{"formula": "Sn₂InCuO₆", "sg": "R3, #146", "xc": "DFT (PBEsol)", "formation energy per atom [eV atom⁻¹]": -1.41}
{"formula": "ZnCd₂F₆", "sg": "P3̄m1, #164", "xc": "PET-MAD-S 1.6 (machine-learned potential)", "formation energy per atom [eV atom⁻¹]": -2.40}
{"formula": "NbTi₄ZrN₆", "sg": "P3m1, #156", "xc": "r2SCAN meta-GGA", "formation energy per atom [eV atom⁻¹]": -1.79}
{"formula": "Hf₂S₃Te", "sg": "P3m1, #156", "xc": "DFT-LDA", "remark": "doubtful: it includes the strain energy of another functional's geometry", "formation energy per atom [eV atom⁻¹]": -1.46}